- Cs2NaScI6 (Fm-3m), (110) surface, 8.4 Å film: PBEsol surface energy 0.1 J/m²
- Ru (Fm-3m), (110) surface, 9.3 Å film: optB86b-vdW (remark: doubtful: it includes the strain energy of another functional's geometry) surface energy 3.3 J/m²
- costibite CoSbS (Pmn21), (100) surface, 9.1 Å film: MACE-MPA-0 (machine-learned potential) surface energy 1.0 J/m²
- Al<sub>2</sub>B<sub>3</sub>P<sub>5</sub>(010) surface (Cm, monoclinic), 5.1 Å thick layer: PET-OMat-S (machine-learned potential) surface energy 1.0 J/m²
- MgNiO<sub>2</sub>(11-20) surface (R-3m, rhombohedral), 7.5 Å thick layer: MACE-MPA-0 (machine-learned potential) surface energy 1.9 J/m²
- rubidium iron molybdate (RbFeMo<sub>2</sub>O<sub>8</sub>) (P-3m1, trigonal), (10-10) facet, 9.7 Å thick layer: PBEsol+U (remark: doubtful: it includes the strain energy of another functional's geometry) surface energy 2.0 J/m²
- CoAuCuIn (F-43m), (110) surface, 4.3 Å film: PW91 (remark: doubtful: it includes the strain energy of another functional's geometry) surface energy 0.8 J/m²
- InGa4As5 (Imm2), (100) surface, 6.2 Å film: WC (remark: doubtful: it includes the strain energy of another functional's geometry) surface energy 0.7 J/m²
- B2 LiAg(110) surface, 13.2 Å thick layer: PBEsol surface energy 0.7 J/m²
- Ga<sub>3</sub>Sb<sub>2</sub>P(010) surface (Imm2, orthorhombic), 18.7 Å thick layer: r2SCAN+D3(BJ) surface energy 0.7 J/m²
- ordered Hf<sub>0.5</sub>Ti<sub>0.5</sub>Si<sub>2</sub>(010) surface (Amm2, orthorhombic), 7.2 Å thick layer: PET-OMAD-S (machine-learned potential) surface energy 2.0 J/m²
- PtRu<sub>2</sub>GaAl<sub>2</sub>(100) surface (Cmmm, orthorhombic), 4.2 Å thick layer: PET-OMat-S (machine-learned potential) surface energy 1.9 J/m²
- NbVO<sub>5</sub>(100) surface (Pmn2<sub>1</sub>, orthorhombic), 3.7 Å thick layer: PBE surface energy 0.4 J/m²
- zinc metastannate (ZnSnO<sub>3</sub>) (C2/m, monoclinic), (100) facet, 12.6 Å thick layer: PBE surface energy 0.6 J/m²
- antifluorite diberyllium boride(110) surface, 9.7 Å thick layer: PBEsol+D3(BJ) (remark: doubtful: it includes the strain energy of another functional's geometry) surface energy 2.8 J/m²
- ordered NiP<sub>0.5</sub>As<sub>0.5</sub>(010) surface (C2/m, monoclinic), 3.5 Å thick layer: RPBE (remark: doubtful: it includes the strain energy of another functional's geometry) surface energy 0.6 J/m²